Simulation summary

At the optB88-vdW//rev-vdW-DF2 level, the reaction Mo(NH3)(PF3)4* → Mo(PF3)4* + NH3* on Mo/N-terminated β-Mo2N(001) (remark: the same calculation in rev-vdW-DF2 missed its lab check; further bonds break past the saddle) shows an activation barrier relative to the adsorbed reactant of 0.44 eV. According to LAK on r2SCAN geometries, an O atom (bonded to 1 Ga and 3 Zn at 1.84 to 2.14 Å) (the higher in coupling of 2 such) in amorphous gallium zinc oxide with an atomic Ga:Zn ratio of 1:5 (no defects, quench #3) (remark: such values missed their lab check; a learned potential made the glass) has a C_Q(¹⁷O) of 3.11 MHz. At the DD-PBE0 on HSE06 geometries level, the Fe(i)–Au(Si) complex in diamond cubic silicon (space group #227) (charge 0, spin 3/2, about Cs symmetry, nucleus: Si with 3 Si at 2.33 to 2.34 Å, 1 Au at 2.42 Å and 1 Fe at 2.91 Å, 2.91 Å from the atom with the most spin) shows a spin density integrated over the atom's Voronoi cell of 0.059 electrons. According to harmonic transition-state theory on RPBE//rev-vdW-DF2, the reaction Ti(CH3)Cl3* → TiCl3* + CH3* on Si-terminated C54-TiSi2(111) precovered with 8.8 CH3 per nm² (1.36 nm² cell) (remark: the surface itself rearranges; the layer rearranges into a higher form than its reference, and a lower one may exist; may include a further rebuilding of the surface; only an estimate, as no saddle converged; may be too fast, as any rise to the separated fragments isn't counted) has a log₁₀ of the reaction probability per gas-surface collision at 300 °C, without blocking by the layer of -37.2.